First-principles data

Q: What does r2SCAN molecular dynamics give for the O primary knock-on atom (PKA) in indium gallium zinc oxide (InGaZnO4) (layered, Ga/Zn-ordered, axes b < a < c, PKA bonded to 1 Ga and 3 In, 182-atom supercell, 0 K, recoil ~3° off [100], 62° from the closest bond direction, impact parameter 0.9 Å to the In atom 3.9 Å ahead, single trajectory, recoil energy 14.3 eV)?
A: The number of vacant Ga sites left is 0.00, the number of vacant In sites left is 0.00, the number of vacant O sites left is 1, the number of vacant Zn sites left is 0.00, the number of atoms left out of place (interstitial, shifted or on another element's site) is 2 and the number of atoms that took a like atom's site is 0.00.

Task: estimate the HSE06 ΔSCF on r2SCAN+rVV10 geometries result for an N atom (bonded to 2 C and Si, and to Mg of the surface; one of 2 alike) of intact adsorbed SiH2(NEt2)2 on clean MgO(100) (coverage = 0.57/nm2) (remark: not checked against measurements).
Answer: core-level N 1s binding-energy shift (relative to N bonded to 2 C and Si in gaseous SiH2(NEt2)2) -0.88 eV

Q: What does RPBE give for strontium difluoride (SrF2) (space group Fm-3m, cubic) (fluorite structure, (001)[100] shear, other stress components relaxed) (remark: past the first instability in r2SCAN)?
A: The true shear stress (at 28% shear strain) is 5.66 GPa, the true shear stress (at 31.5% shear strain) is 6.03 GPa, the true shear stress (at 35% shear strain) is 6.25 GPa, the true shear stress (at 38.5% shear strain) is 6.33 GPa, the true shear stress (at 42% shear strain) is 6.27 GPa and the true shear stress (at 45.5% shear strain) is 6.12 GPa.

Task: estimate the HSE06 result for substitutional lanthanum on the hafnium site neighboring substitutional carbon on the oxygen site in monoclinic hafnium(IV) oxide (space group P21/c, monoclinic) (charge -2, spin 1/2, on the O site with 4 Hf at a mean 2.20 Å, about C1 symmetry, nucleus: O with 3 Hf at 2.03 to 2.10 Å, 2.84 Å from the atom with the most spin).
Answer: net p spin on the atom (in its PAW sphere) 0.008 electrons

Q: What does r2SCAN give for the (10-14) surface of AlN (space group P63mc) (wurtzite structure, 18.1 Å slab, relaxed in the 1×1 cell, cut between atomic planes 0.38 Å apart, with Al outermost on both sides, on one of the slab's two faces, for the N atom 0.75 Å below the outermost atom) (remark: the clean faces are a reconstruction, which may need heat to form; may depend on the slab's thickness)?
A: The outward displacement from the bulk site is -0.03 Å, the lateral displacement from the bulk site is 0.03 Å, the Bader charge is -2.35 e, the shortest N-Al distance is 1.782 Å and the atomic magnetic moment is 0.00 μB.

Task: estimate the RPBE//rev-vdW-DF2 result for the decomposition of surface-bound MoCl4 to surface-bound MoCl3 and Cl on Mo(110) with 10.7 coadsorbed NH per nm² (1.12 nm² of surface per periodic cell) (remark: an adsorbed state may be short-lived).
Answer: activation barrier from the adsorbed reactant 0.03 eV

Q: What does r2SCAN + T-matrix and Boltzmann transport give for the carbon interstitial in cubic indium monophosphide (space group F-43m, cubic) (charge q = 0, 2S = 2, n_def = 1×10²⁰ cm⁻³) (remark: this method missed its lab check; leaves out scattering by the defect's spin or reorientation; rough, as an atom is too loosely held to be harmonic)?
A: The lattice thermal conductivity at 300 K (free paths limited by boundaries to 20 nm) is 3.84 W/(m K), the lattice thermal conductivity at 300 K (free paths limited by boundaries to 100 nm) is 8.07 W/(m K) and the lattice thermal conductivity at 300 K (free paths limited by boundaries to 1000 nm) is 14.1 W/(m K).

Task: estimate the ωB97M-V/SMD//B3LYP-D4 with 12 explicit outer waters plus a DLPNO-CCSD(T) correction found without them result for the formation of [Hf(C2H3O2)2(OH)4]²⁻ from [Hf(C2H3O2)(OH)5]²⁻ and C2H4O2 in aqueous solution with release of H2O (ligand, in any protonation state: acetate) (remark: not checked against measurements, and ωB97M-V/SMD's mean absolute error on binding constants is 2.5 log units).
Answer: log10 of the equilibrium constant at 25 °C 4.7

Task: estimate the ωB97M-V/C-PCM//B3LYP-D4 result for the solution-phase reaction H2O2 + Si(OH)3(SiH2F) → H2O + Si(OH)3(OSiH2F) (solvent: water) (pure water as a continuum only, non-dissociated solutes at 1 mol/L) (remark: checked against only a few measurements).
Answer: Gibbs energy of reaction at 25 °C -584.1 kJ/mol

Task: estimate the binary-encounter-Bethe (BEB) theory on G0W0 levels//ωB97X-D3(BJ) result for gaseous In(dmp) (name: (3-dimethylaminopropyl)indium) (remark: not checked against measurements).
Answer: total electron-impact ionization cross section at 50 eV 21.5 Å², total electron-impact ionization cross section at 70 eV 22.5 Å², total electron-impact ionization cross section at 100 eV 21.7 Å², total electron-impact ionization cross section at 200 eV 17.2 Å², total electron-impact ionization cross section at 500 eV 10.2 Å² and total electron-impact ionization cross section at 1000 eV 6.20 Å²

Task: estimate the PBEsol ΔSCF on r2SCAN+rVV10 geometries result for a surface O atom (bonded to 3 Al; 2.4 Å below the adsorbate-free surface's top heavy atom) beside reacted aniline (turned into C6H8N (with H from the slab, with no bond to the surface)) on hydroxyl-covered α-Al2O3(0001) bearing 5.1 bridging and 5.1 terminal OH per nm² (coverage = 0.73/nm2) (remark: other products may be lower).
Answer: core-level O 1s binding energy (from the vacuum level of the adsorbate-free surface, calibrated to one measured line) 535.95 eV and core-level O 1s binding-energy shift (relative to the substrate's own line) -0.56 eV

Q: What does B2GP-PLYP-D3(BJ)//ωB97X-D3(BJ) give for the gas-phase ion-pair formation e⁻ + MgCp(SiH3) → Mg(SiH3)⁺ + Cp⁻ + e⁻ (remark: not checked against measurements)?
A: The thermochemical threshold energy at 0 K is 8.24 eV.